Ca$_2$Cu$_2$AsSb (P$\bar{6}$m2, No. 187), (11$\bar{2}$0) slab, 4.3 Å thick film / HSE06 hybrid DFT / calculated band gap E$_g$: 1.54 eV
TaMoO$_4$ (I4$_1$md, No. 109), (110) slab, 9.7 Å thick film / DFT-LDA / calculated band gap E$_g$: 0.00 eV
ordered In$_{0.25}$Ga$_{0.75}$, (100) surface slab, film thickness ca. 8 Å, Miller indices {110} in the underlying tetragonal lattice, Zn substitution at the outermost Ga positions / HISS / calculated band gap E$_g$: 0.00 eV
TaNbCN (P3m1, No. 156), (11$\bar{2}$0) slab, 4.5 Å thick film / DFT (PBEsol) / calculated band gap E$_g$: 0.00 eV